First-principles data

compound; space group; functional; result
Bi1 Sb2 Sc1 Te6; Pm, No. 6; LDA; electron effective mass m* 0.29 m₀
In3Ga3As5P; Cm; PBEsol; "mean bond length at the As site for 4-fold coordination 2.548 Å; mean bond length at the P site for 4-fold coordination 2.465 Å"